First-principles data

Crystal & Method & Remark & Reaction energy (electronic) [eV] & Gibbs free energy change at 200 °C for gaseous reactants and products each at 1 bar [eV] & Gibbs free energy change at 300 °C for gaseous reactants and products each at 1 bar [eV] & Gibbs free energy change at 400 °C for gaseous reactants and products each at 1 bar [eV] \\
\hline
Ir(CH2CHCH2)(CO)3 + O2 reaction Ir(CH2CHCH2)(CO)3(g) + 3 O2(g) → Ir(s) + 3 CO2(g) + 3 CO(g) + 5/2 H2(g) & r2SCAN+rVV10//rev-vdW-DF2 & this method missed its lab check, putting depositions too far uphill & -9.61 & -12.75 & -13.29 & -13.84 \\